crystal, symmetry, method, result
Au1 Ir2 Zn3 Zr3, P-62m, r2SCAN, average interband dielectric loss factor ε″ over the 800–2500 nm band 44
ordered Mg0.5Zn0.5Rh, Fm-3m, r2SCAN, Fermi-level density of states 0.48 per eV per atom
Rb3Cd2SbO6, C2/m, r2SCAN, conduction-band density-of-states effective mass 0.32 m₀; effective conduction band density of states (300 K) 4.6e+18 cm^-3; gap to the next-higher conduction band 2.89 eV; effective mass of holes 3.9 m₀; hole DOS mass m_dh 7.5 m₀; effective density of states in the valence band at room temperature 5.1e+20 cm^-3
MoPd4Pt3, Pmmn, r2SCAN, N(E_F) with SOC 0.90 per eV per atom
Bi1 In1, P4/nmm, r2SCAN+rVV10, In 5s orbital occupancy per atom 1.3; barycentre of the filled part of the In 5s band referenced to the Fermi energy -4.76 eV; In 5p orbital occupancy per atom 1.7; Bi 6s orbital occupancy per atom 1.8; barycentre of the filled part of the Bi 6s band referenced to the Fermi energy -10.40 eV; Bi 6p orbital occupancy per atom 3.1
O4 Pb2 Pt1, Pbam, r2SCAN, conduction-band effective mass 0.35 m₀
CsAgBaBr4, P21/m, r2SCAN+rVV10, electron mass 2° off the c-axis 0.39 m₀; electron effective mass along the b axis 0.40 m₀; effective electron mass at 2° to the a* axis 0.46 m₀
Sr2FeRuO6, Fm-3m, r2SCAN+U shifted to the HSE06 gap, long-wavelength index of refraction 2.47; ε_∞ 6.09; refractive index n (λ = 589 nm) 2.71; direct optical absorption onset E_onset at 1 μm⁻¹ 2.82 eV; computed absorption edge offset above E_g 0.52 eV; direct optical absorption onset E_onset at 10 μm⁻¹ 2.95 eV
Cd3 In1, Pm-3m, r2SCAN, Cd 4d orbital occupancy per atom 10; barycentre of the filled part of the Cd 4d band referenced to the Fermi energy -9.41 eV; In 5s orbital occupancy per atom 1.7; barycentre of the filled part of the In 5s band referenced to the Fermi energy -5.36 eV; In 5p orbital occupancy per atom 3.0; barycentre of the filled part of the In 5p band referenced to the Fermi energy -3.12 eV
pyrite-type RhTe2, -, r2SCAN, V_zz(Rh) -2.69 ×10²¹ V/m²; η_Q(Rh) 0.00; V_zz(Te) 17.1 ×10²¹ V/m²; η_Q(Te) 0.00
Co3(PO4)4, P21/c, HSE06, computed E_g 0.59 eV
Fe4 Ir1 Rh15, P4/mmm, r2SCAN, Fe 3d projected DOS at the Fermi level (states/eV per Fe atom) 0.46; Rh 4d projected DOS at the Fermi level (states/eV per Rh atom) 0.86; Ir 5d projected DOS at the Fermi level (states/eV per Ir atom) 1.17
ordered TiI1.5Br1.5, P-62m, HSE06, computed E_g 2.26 eV
Ga1 Pd1 Rh2 Sc4, R-3m, r2SCAN, Sc 3d orbital occupancy per atom 1.8; barycentre of the filled part of the Sc 3d band referenced to the Fermi energy -2.39 eV; Rh 4d orbital occupancy per atom 8.4; barycentre of the filled part of the Rh 4d band referenced to the Fermi energy -2.69 eV; Pd 4d orbital occupancy per atom 9.3; barycentre of the filled part of the Pd 4d band referenced to the Fermi energy -3.86 eV
Ag1 Ca1 Sc1 Te3, P21/m, r2SCAN+rVV10, elastic constant C46 -0.3 GPa
CoIrGe4, P4/mmm, r2SCAN, absorptive part of the interband relative permittivity at 0.5 eV 68; absorptive part of the interband relative permittivity at 0.75 eV 60; absorptive part of the interband relative permittivity at 1 eV 40; absorptive part of the interband relative permittivity at 1.25 eV 25; absorptive part of the interband relative permittivity at 1.5 eV 20; absorptive part of the interband relative permittivity at 2 eV 16
Br6 Mg1 Pu2, C2/m, r2SCAN+rVV10, hole eff. mass (b direction) 6.2 m₀
Ag2 O4 Rb1 V1, I-42m, HSE06, "computed smallest direct band-gap energy E_g,dir 2.91 eV; computed band-gap energy (incl. SOC) 2.76 eV"
SrRh2SnAs, P4/nmm, r2SCAN, Sr 4d projected DOS at the Fermi level (states/eV per Sr atom) 0.46; Rh 4d projected DOS at the Fermi level (states/eV per Rh atom) 0.81; Sn 5s projected DOS at the Fermi level (states/eV per Sn atom) 0.043; Sn 5p projected DOS at the Fermi level (states/eV per Sn atom) 0.50; As 4s projected DOS at the Fermi level (states/eV per As atom) 0.038; As 4p projected DOS at the Fermi level (states/eV per As atom) 0.49
Ni8 Ti1 Y3, R3m, r2SCAN, elastic constant C11 211 GPa; elastic constant C12 105 GPa; elastic constant C13 95.8 GPa; elastic constant C33 231 GPa; elastic constant C44 49.7 GPa; elastic constant C14 -4.2 GPa
Al2 Cr1 V8, C2/m, r2SCAN, ω_p 1.94 eV; rms band velocity at the Fermi level 1.79 ×10⁵ m/s; ρ_0 × λ 26.0 ×10⁻¹⁶ Ω m²; plasma frequency along the direction where it is lowest 1.24 eV; largest principal value of ω_p 2.46 eV; best-axis ρλ 16.7 ×10⁻¹⁶ Ω m²
Ca6AuSb2, P-62m, r2SCAN+rVV10, shear modulus G 26.8 GPa; Young's modulus 66.1 GPa; Poisson's ratio 0.23; mass per unit volume 4.19 g/cc; K 41.2 GPa; A_U 0.09
ordered Zr0.5Ti0.5Pd2, Cmcm, r2SCAN, absorptive part of the interband relative permittivity at 3 eV 22; absorptive part of the interband relative permittivity at 5 eV 10
ordered BaAuAs0.5P0.5, P-6m2, r2SCAN+rVV10, V_zz(Ba) -3.93 ×10²¹ V/m²; η_Q(Ba) 0.00; magnitude of the Ba quadrupole coupling constant 22.4 MHz; highest ν_NQR(Ba) 11.2 MHz; V_zz(As) -17.0 ×10²¹ V/m²; η_Q(As) 0.00
Br2 I2 Ta1, Immm, r2SCAN+rVV10, average Bader charge of Ta 1.77 e; average Bader charge of I -0.37 e; average Bader charge of Br -0.51 e
Mn3 O24 P6 Te2 Ti1, R3, r2SCAN+U, VBM offset between the two spin channels 0.05 eV; spin splitting between the conduction band edges 0.00 eV
Ac4 Li1 O8 Pt1, Cmmm, HSE06, "computed smallest direct band-gap energy E_g,dir 1.65 eV"
Ba1 Cl4 Pb1, P4/mmm, HSE06, computed E_g 4.23 eV
In6 La1 Y1, P4/mmm, r2SCAN, absorptive part of the interband relative permittivity at 3 eV 8.2; absorptive part of the interband relative permittivity at 5 eV 7.3
MnScInS3, Cmcm, r2SCAN, bulk elastic modulus 27 GPa
Mg1 Rh1 Ti1 Zn1, F-43m, r2SCAN, absorptive part of the interband relative permittivity at 0.5 eV 21; absorptive part of the interband relative permittivity at 0.75 eV 30; absorptive part of the interband relative permittivity at 1 eV 29; absorptive part of the interband relative permittivity at 1.25 eV 34; absorptive part of the interband relative permittivity at 1.5 eV 33; absorptive part of the interband relative permittivity at 2 eV 20
Bi2 Pd1 Sb2 Sr4, C2/m, r2SCAN+rVV10, magnitude of the Pd quadrupole coupling constant 329 MHz; highest ν_NQR(Pd) 97.2 MHz; V_zz(Bi) -105 ×10²¹ V/m²; η_Q(Bi) 0.08; magnitude of the Bi quadrupole coupling constant 1070 MHz; highest ν_NQR(Bi) 178 MHz